DFT results

SnAl$_{2}$MgO$_{6}$ in R3 | r2SCAN meta-GGA | ρ$_{calc}$: 4.98 g/cm3 | energy relative to the most stable decomposition products: 73 meV/atom | cohesive energy per atom: 5.69 eV atom⁻¹
Sr2ZrGe4O12 in P4/nbm | r2SCAN meta-GGA | ρ$_{calc}$: 4.73 g/cm3 | energy relative to the most stable decomposition products: 59 meV/atom | cohesive energy per atom: 5.54 eV atom⁻¹